Computed values

| Compound | Symmetry | System | Method | Result | lab value |
|---|---|---|---|---|---|
| Cr₂TiVO₈ | Imm2, No. 44 | - | r²SCAN+U | ρ_calc 4.64 g/cm3 | - |
| Zr₃Ti₃RuZn₂ | P-62m, No. 189 | - | r2SCAN | ρ_calc 6.55 g/cm3; cohesive energy 4.72 eV/atom; D(E_F) 1.08 per eV per atom | - |
| lead bismuth oxyiodide (PbBiO₂I) | Cmcm, No. 63 | - | HSE06 with spin-orbit coupling | difference between the direct and fundamental band gaps (HSE06+SOC) 0.28 eV; E_g(HSE06) − E_g(HSE06+SOC) 0.38 eV | - |
| TlCoF₆ | Fm-3m, No. 225 | transition: Néel | r²SCAN+U fit to orders | Curie-Weiss temperature from energy mapping -186 K; spin-wave bandwidth (total-energy mapping method) 18 meV; magnon velocity v_m by energy-mapping analysis 11.0 km/s | - |
| Ca₃B₂N₄ | Immm, No. 71 | - | r²SCANh | calculated lowest direct bandgap 2.61 eV; ρ_calc 2.69 g/cm3; E_compound − E_competing phases 98 meV per atom | Ca3B2N4 (β, cubic, Im-3m): density = 2.511 g/cm³ (calculated from X-ray cell) |
| Ba₂LuNbO₆ | Fm-3m, No. 225 | - | an optimally tuned hybrid (PBE-based) | tuned short-range exact-exchange admixture 22.7 %; spread of the Wannier function used for tuning 1.49 Å² | - |
| Li₂GeWO₆ | C2, No. 5 | - | r2SCAN | magnetic moment 0.00 Bohr magnetons per atom | - |
| KSnSb | P6₃mc, No. 186 | - | PBE | ρ_calc 4.05 g/cm3; E_compound − E_competing phases 21 meV per atom; cohesive energy 2.57 eV/atom | - |